Simulation summary

r²SCAN run on MnCoSi (space group P-62m), (10-11) surface finished: surface energy γ = 1.96 J m⁻²
r²SCAN run on BaAu2O2 (space group I41/amd), (001) surface finished: surface energy γ = 0.68 J m⁻²
r²SCAN run on cubic PtScZn2(210) surface (space group Fm-3m) finished: surface energy γ = 1.53 J m⁻²
r²SCAN run on tetragonal ClCr(101) surface (space group I4/mmm), differently terminated (remark: perhaps lowered by a distortion) finished: surface energy γ = 0.08 J m⁻²
r²SCAN run on trigonal Ba5Fe4KMgO19RbW2(0001) surface (space group P3m1) (remark: may be polar) finished: surface energy γ = 0.86 J m⁻²
r2SCAN+rVV10 run on tetragonal Cu3FeIn2Te6(001) surface (space group P-4m2) (remark: may be polar) finished: surface energy γ = 0.84 J m⁻²
r²SCAN run on tetragonal As2GaMn(103) surface (space group I-42d) finished: surface energy γ = 0.72 J m⁻²
r²SCAN run on orthorhombic B4HfMn2(001) surface (space group Immm) finished: surface energy γ = 1.99 J m⁻²
r²SCAN run on cubic MnMo3(210) surface (space group Fm-3m) finished: surface energy γ = 2.76 J m⁻²
r2SCAN+rVV10 run on tetragonal Ni4Pd(103) surface (space group I4/mmm) finished: surface energy γ = 2.34 J m⁻²
r²SCAN run on Cs4CuAu3Ge4S16 (space group Cmmm), (112) surface finished: surface energy γ = 0.30 J m⁻²
r²SCAN run on Rb8Ag2WS8 (space group C2), (11-2) surface (remark: perhaps lowered by a distortion) finished: surface energy γ = 0.18 J m⁻²
r²SCAN run on ScCrS3 (space group P6322), (10-10) surface finished: surface energy γ = 0.78 J m⁻²
r²SCAN run on hexagonal Fe3Ge4Ni17(0001) surface (space group P-62m) finished: surface energy γ = 1.72 J m⁻²
r2SCAN+U run on orthorhombic MnTeO3 (manganese tellurite) (space group Pnma), (110) slab finished: surface energy γ = 0.47 J m⁻²
GGA-PBEsol run on orthorhombic CoNi(102) surface (space group Pnma) finished: surface energy γ = 2.63 J m⁻²